First-principles data

Formula	System	Functional	Remark	Result
van der Waals stack of 3 WSe2 monolayers in an AbA–CaC–AbA arrangement	sites lettered from the bottom, anions in capitals	LDA	not checked against measurements	change in average atomic-site electrostatic potential from layer 1 to layer 2 (numbered from the bottom up) 75.9 mV; change in average atomic-site electrostatic potential from layer 2 to layer 3 (numbered from the bottom up) -75.9 mV
5-layer stack of BN in Ab Bc Ab Ba Ac stacking	sites lettered from the bottom, anions in capitals	rev-vdW-DF2	not checked against measurements	change in average atomic-site electrostatic potential from layer 1 to layer 2 (numbered from the bottom up) 157.2 mV; change in average atomic-site electrostatic potential from layer 2 to layer 3 (numbered from the bottom up) -130.9 mV; change in average atomic-site electrostatic potential from layer 3 to layer 4 (numbered from the bottom up) -1.5 mV; change in average atomic-site electrostatic potential from layer 4 to layer 5 (numbered from the bottom up) 105.0 mV
5-layer stack of MoS2 in AbA BaB CbC BaB AbA stacking	sites lettered from the bottom, anions in capitals	HSE06 on r²SCAN+rVV10 geometries	not checked against measurements	change in average atomic-site electrostatic potential from layer 1 to layer 2 (numbered from the bottom up) 7.5 mV; change in average atomic-site electrostatic potential from layer 2 to layer 3 (numbered from the bottom up) 51.5 mV; change in average atomic-site electrostatic potential from layer 3 to layer 4 (numbered from the bottom up) -51.5 mV; change in average atomic-site electrostatic potential from layer 4 to layer 5 (numbered from the bottom up) -7.5 mV
5-layer stack of WS2 in AbA BcB CaC BcB CaC stacking	sites lettered from the bottom, anions in capitals	r²SCAN+rVV10	not checked against measurements	change in average atomic-site electrostatic potential from layer 1 to layer 2 (numbered from the bottom up) -46.5 mV; areal density of electrons transferred upward from layer 1 to layer 2 1.64 ×10¹² cm⁻²; change in average atomic-site electrostatic potential from layer 2 to layer 3 (numbered from the bottom up) -54.3 mV; areal density of electrons transferred upward from layer 2 to layer 3 1.71 ×10¹² cm⁻²; change in average atomic-site electrostatic potential from layer 3 to layer 4 (numbered from the bottom up) 54.0 mV; areal density of electrons transferred upward from layer 3 to layer 4 -1.73 ×10¹² cm⁻²